La4MgRh (F-43m, No. 216) by DFT-r2SCAN => nearest neighbours (La–Rh) 2.95 Å, nearest neighbours (Mg–Mg) 3.17 Å, nearest neighbours (La–Mg) 3.51 Å
CsKCuCl4 (P2_1/m, No. 11) by r²SCAN+rVV10 => nearest neighbours (Cu–Cl) 2.22 Å, nearest neighbours (K–Cl) 3.09 Å, nearest neighbours (Cs–Cl) 3.42 Å
C16H19NO3S (P2_1, No. 4) by r²SCAN+rVV10 => nearest neighbours (C–H) 1.08 Å, nearest neighbours (C–O) 1.23 Å, nearest neighbours (C–C) 1.35 Å, nearest neighbours (O–S) 1.44 Å, nearest neighbours (C–N) 1.47 Å
Y8CoSn2 (C2/m) by DFT-r2SCAN => nearest neighbours (Y–Co) 2.56 Å, nearest neighbours (Y–Sn) 3.16 Å